Q: What does ωB97X-D3(BJ) give for gaseous OsBr⁻ (quintet, anion of: osmium monobromide)?
A: The zero-point vibrational energy (ZPVE) is 0.011 eV and the harmonic wavenumber (ωe) is 180 1/cm.

Task: estimate the r2SCAN result for an H atom (of a hydroxyl; nearest O at 0.978 and 2.30 Å; its O has In at 2.13 Å (which has 4 O), In at 2.25 Å (6 O), In at 2.40 Å (6 O)) at an O vacancy holding two H (charge +2; as one H on metal and a hydroxyl; the missing O was bonded to 2 In and 2 Zn; nearest metals In at 1.9 Å, In at 2.1 Å, Zn at 2.4 Å, Zn at 3.1 Å and Ga at 3.6 Å) in amorphous InGaZnO4 of low density (5.53 g/cm³) (remark: such values missed their lab check, which had only other elements; a learned potential made the glass).
Answer: NQCC C_Q for ²H 0.262 MHz and quadrupole asymmetry parameter η 0.04